First-principles data

[In(C2HO4)(H2O)5]²⁺ in aqueous solution (octahedral, singlet, ligand bound by 1 carboxyl O, protonated at carboxyl O; ligand, in any protonation state: oxalate) was studied in B3LYP-D4/C-PCM with 12 explicit outer waters, where its average In–O(carboxyl) bond length equals 2.165 angstrom, its average In–O_w bond distance equals 2.205 angstrom, its number of hydrogen bonds accepted from the solute by outer-shell water molecules equals 10 and its number of H-bonds accepted by the solute from the outer waters equals 3.